Computed values

Formula	Space group	Case	Theory	Remark	Result
CaScSe2	P4/mmm, No. 123	Hf dopant on a Ca site (Hf_Ca), 1/8 substitution	HSE03	-	average DOS within approximately ±0.4 eV of the Fermi level 0.332 states/eV per atom
Sc2CoAl8	P4/mmm, No. 123	-	r²SCAN	-	average DOS within approximately ±0.4 eV of the Fermi level 0.305 states/eV per atom
MoCuAl4	P4/mmm, No. 123	W dopant on a Mo site (W_Mo), 1/4 substitution	HSE06	-	average DOS within approximately ±0.4 eV of the Fermi level 0.390 states/eV per atom
CrB-type YSi	-	-	r²SCAN	-	average DOS within approximately ±0.4 eV of the Fermi level 0.490 states/eV per atom
Y2CoNiB2N2	P-4m2, No. 115	neutral Co self-interstitial (Co_i), 32-site supercell	LDA	-	average DOS within approximately ±0.4 eV of the Fermi level 0.365 states/eV per atom; spin polarization near EF -5.76 %; net spin magnetic moment per cell 1.101 μ_B; maximum site-projected spin moment 0.646 μ_B
FeCo14Ge	P4/mmm, No. 123	neutral O at an interstitial site (O_i), 32-site supercell	r²SCAN	-	average DOS within approximately ±0.4 eV of the Fermi level 0.794 states/eV per atom; spin polarization near EF -64.53 %; net spin magnetic moment per cell 53.34 μ_B; maximum site-projected spin moment 2.781 μ_B
L12 TiPd3	Pm-3m	Na substituting for Ti, 11.1% Na	r²SCAN	doubtful: the average over energy may be far from the value at the Fermi level itself, and can even change the other way	average DOS within approximately ±0.4 eV of the Fermi level 0.364 states/eV per atom
Sc3P2	Pnma	Sb substituting for P (7-fold site), 1 in 16	r2SCAN+D3(BJ)-ATM+SOC	-	average DOS within approximately ±0.4 eV of the Fermi level 0.688 states/eV per atom
Mg6PtGa2	P31m, No. 157	In dopant on a Mg site (In_Mg) (13-fold site), 1/36 substitution	HSE06	-	average DOS within approximately ±0.4 eV of the Fermi level 0.305 states/eV per atom
Cu2Al3	P-3m1, No. 164	Ga dopant on a Cu site (Ga_Cu), 1/12 substitution	optB88-vdW	-	average DOS within approximately ±0.4 eV of the Fermi level 0.304 states/eV per atom
LaRh6Si4	P-6m2	As substituting for Si (8-fold site), 1 in 12	HSE06	-	average DOS within approximately ±0.4 eV of the Fermi level 0.261 states/eV per atom
Mg9Si5	P63/m, No. 176	-	optB88-vdW	-	average DOS within approximately ±0.4 eV of the Fermi level 0.086 states/eV per atom